Task: estimate the rev-vdW-DF2 result for Ge2Al2Te5 [#164] (pressure: 4 GPa).
Answer: volume change -7.798 %

Q: What does r2SCAN+rVV10 give for the Cd-Be-Ti-Pb compound CdBeTiPb2 [#129]?
A: The theoretical VBM–CBM gap is 0.00 eV.

Q: What does r2SCAN give for the Na-Mg-Nd-Hg compound NaMgNdHg [#216] (+1% axial strain in the [001] direction) (remark: not the ground state)?
A: The volume is 27.7 Å³ per atom.

Q: What does MS2 give for B1 NaBr?
A: The directionally averaged hole effective mass (harmonic mean) is 1.076 mₑ.

Task: estimate the revPBE result for the tungsten iron nickel boride W4FeNiB4 [#12].
Answer: density of states within about 0.2 eV of the Fermi energy 0.406 states/eV per atom

Q: What does PET-OMat-S+D3(BJ) (machine-learned potential) give for 2H-SiC (+0.5% equibiaxial strain in (0001))?
A: The strain energy per atom is 0.979 meV atom⁻¹ and the average of the two in-plane principal stresses (tension taken as positive) is 3.005 GPa.

Task: estimate the SevenNet-0 (machine-learned potential) result for Hf3V2N5 [R-3m].
Answer: elastic stiffness coefficient c44 79.55 GPa, Poisson's ratio (Hill) 0.374, polycrystalline longitudinal sound velocity 5.559 km s⁻¹, polycrystalline transverse sound velocity 2.497 km s⁻¹ and elastic-constant Debye temperature T_D 385.1 K

Q: What does PBEsol give for the Al-W compound AlW3 [#166]?
A: The density is 15.48 g/cm3, the mean nearest-neighbour (NN) spacing is 2.748 Å, the lattice parameter a is 5.576 Å, the length of lattice vector c is 20.74 Å and the avg. NN distance at the Al site (12 neighbors) is 2.809 Å.